Computed values

Task: estimate the scalar-relativistic r2SCAN result for the Kr–Rh pair (neutral atoms, isolated) (lowest electronic state found).
Answer: HOMO eigenvalue at an interatomic distance of 0.7 Å -3.19 eV, HOMO eigenvalue at an interatomic distance of 0.8 Å -4.04 eV, HOMO eigenvalue at an interatomic distance of 0.9 Å -5.25 eV, HOMO eigenvalue at an interatomic distance of 1 Å -5.68 eV, HOMO eigenvalue at an interatomic distance of 1.1 Å -5.56 eV and HOMO eigenvalue at an interatomic distance of 1.2 Å -5.38 eV

Task: estimate the LAK on r2SCAN geometries result for an In atom (bonded to 6 O; to 5 O without the defect; 2.94 Å from the defect) at an O vacancy (charge +2; the missing O was bonded to 4 In; nearest metals In at 2.1 Å, In at 2.3 Å, In at 2.7 Å, In at 2.9 Å and In at 3.2 Å) in non-crystalline In–Ga–Zn oxide with [In]:[Ga]:[Zn] = 10:1:1 (remark: such values missed their lab check, which had only other elements; a learned potential made the glass).
Answer: quadrupole coupling constant C_Q of ¹¹⁵In -220 MHz